Formula	Symmetry	Theory	Result
NaCu4Sb2	R-3m	rev-vdW-DF2	formation enthalpy -0.08 eV/atom
GaSn2Bi	R3m, No. 160	r2SCAN, from the Fermi surface	⟨ħω_p⟩ 1.01 eV